RuIr (C2/m), (100) slab, 13.2-Å-thick slab / revPBE / work function 5.22 eV
RuCoAl (I4mm) / DFT-PBE / density of states within about 0.2 eV of the Fermi level 0.706 states/eV per atom / mean Fermi velocity 3.079 10⁵ m/s / spin polarisation near the Fermi level 17.20 % / largest spin moment on one atom 1.412 μB
TiGe<sub>2</sub>O<sub>6</sub> (C2), (001) slab, 11.6-Å-thick slab / DFT-PBEsol / ionization energy 8.34 eV
Ti2AlN (P63/mmc), B substituting for N, 1 in 8 / PET-OMAD-S (machine-learned potential) / substitution energy 3.48 eV